{"compound": "one H atom captured in an O vacancy in a-InGaZnO_x (In:Ga:Zn = 3:1:2)", "system": "mean over sites, EF = Ec, versus ½O₂ and ½H₂", "method": "DD-PBE0", "remark": "a learned potential made the glass; not checked against measurements; some of its traps are shallow in r2SCAN, and may ionise in a larger cell", "E^f (q = -1) [eV]": 4.41}
{"compound": "O_i defect in amorphous In-Ga-Zn oxide, cation ratio In:Ga:Zn = 1:1:2", "system": "at a site where it rests at charge 0 as a peroxide ion, with O bonded to Ga at 1.90 Å, In at 2.47 Å, and O bonded to Ga at 1.89 Å, Zn at 2.03 Å, Fermi level at the conduction band minimum, against ½O2", "method": "HISS", "remark": "a learned potential made the glass; not checked against measurements, and a related check on crystals missed; one site in one model; includes a lasting rearrangement of the glass", "E^f (q = -2) [eV]": -1.53}
{"compound": "Cl_i defect in amorphous In-Ga-Zn oxide, cation ratio In:Ga:Zn = 2:1:2", "system": "vs. ½Cl₂, Fermi level set to the CB edge, relaxed site structure for q = -1: twofold-coordinated chloride, r(Cl–Zn) = 2.57 Å and r(Cl–In) = 2.58 Å", "method": "HSE06 (relaxed in HSE06)", "remark": "a learned potential made the glass; not checked against measurements; one site in one model", "E^f (q = -1) [eV]": -1.30}
{"compound": "interstitial hydrogen near the interfaces of a ZrO₂/SiO₂ bilayer dielectric on Si(001)", "system": "6.5 Å into the Si from interface 1, the upper (001) face of Si against SiO2, bonded to 2 Si at charge +1, bonded to 1 Si at charge -1, Fermi level at the VBM of Si, against H2 molecules", "method": "r2SCAN", "remark": "one site in one model; not checked against measurements", "defect formation energy E_f for q = 0 [eV]": 1.62, "defect formation energy E_f for q = -1 [eV]": 2.15}